{"compound": "ordered Mo₀.₂₅W₀.₇₅SSe", "space_group": "P1", "method": "r2SCAN+D3(BJ)", "average distance between W and its 6 nearest neighbours [Å]": 2.465}